DFT results

According to HSE06-D3(BJ)//r2SCAN+rVV10, MoO2Cl2 adsorbed on a full inhibitor layer of aniline (bound by aniline + OH* → C6H6N* + H2O; 4.2 per nm²), less one molecule per cell, on a-HfO$_2$ with an OH site density of 6.7 sites/nm² (1.19 nm² cell) (remark: not checked against measurements; includes a rearrangement of the surface; one patch of a glass that a learned potential made; the adsorbed precursor has a lower state, perhaps behind a barrier) has a molecular adsorption energy, E(surface + molecule) − E(surface) − E(molecule) of -1.29 eV.
At the HSE06-D3(BJ)//r2SCAN+rVV10 level, Mo(CO)6 adsorbed on a-Si$_3$N$_4$ surface bearing 4.3 NH$_2$ groups and 4.3 NH groups per nm² (1.16 nm² cell) (remark: not checked against measurements; one patch of a glass that a learned potential made; the slab has a lower form) shows a molecular adsorption energy, E(surface + molecule) − E(surface) − E(molecule) of -0.67 eV.
At the rev-vdW-DF2//r2SCAN+rVV10 level, HfI4 adsorbed on a full inhibitor layer of bis(dimethylamino)dimethylsilane (bound by SiMe2(NMe2)2 + H* → SiC4H12N* + C2H7N; 2.1 per nm²) on a-SiO$_2$ with an OH site density of 4.1 sites/nm² (1.45 nm² cell) (remark: not checked against measurements; one patch of a glass that a learned potential made; the slab has a lower form) shows a molecular adsorption energy, E(surface + molecule) − E(surface) − E(molecule) of -0.26 eV.
According to optB88-vdW//r2SCAN+rVV10, tricarbonyl(2,3-dimethylbutadiene)ruthenium adsorbed on a full inhibitor layer of ethanol (bound by EtOH → C2H5O* + ½ H2; 6.7 per nm²) on TiN (100), bare (1.78 nm² cell) (remark: not checked against measurements) has a molecular adsorption energy, E(surface + molecule) − E(surface) − E(molecule) of -0.59 eV.
At the rev-vdW-DF2//r2SCAN+rVV10 level, tricarbonyl(1,3-cyclohexadiene)ruthenium adsorbed on OH-covered Cu$_2$O(100) (5.6 bridging OH per nm²), a model for native Cu oxide (1.43 nm² cell) (remark: not checked against measurements) shows a molecular adsorption energy, E(surface + molecule) − E(surface) − E(molecule) of -0.59 eV.
At the HSE06-D3(BJ)//r2SCAN+rVV10 level, butanal adsorbed on amorphous WO3 with 4.1 OH per nm² (a model of tungsten's native oxide) (1.46 nm² cell) (remark: not checked against measurements; one patch of a glass that a learned potential made) shows a molecular adsorption energy, E(surface + molecule) − E(surface) − E(molecule) of -0.99 eV.
At the rev-vdW-DF2//r2SCAN+rVV10 level, H2 adsorbed on a full inhibitor layer of acetic acid (bound by AcOH + OH* → C2H3O2* + H2O; 4.1 per nm²) on a-TiO$_2$ with an OH site density of 4.1 sites/nm² (1.46 nm² cell) (remark: r2SCAN+rVV10 missed its lab check on layers' densities and losses; one patch of a glass that a learned potential made) shows a molecular adsorption energy, E(surface + molecule) − E(surface) − E(molecule) of -0.08 eV.
At the rev-vdW-DF2//r2SCAN+rVV10 level, WF6 adsorbed on a full inhibitor layer of bis(dimethylamino)dimethylsilane (bound by SiMe2(NMe2)2 + H* → SiC4H12N* + C2H7N; 1.8 per nm²), less one molecule per cell, on a-Al$_2$O$_3$ with an OH site density of 7.2 sites/nm² (1.11 nm² cell) (remark: not checked against measurements; includes a rearrangement of the surface; one patch of a glass that a learned potential made; the slab has a lower form) shows a molecular adsorption energy, E(surface + molecule) − E(surface) − E(molecule) of -0.77 eV.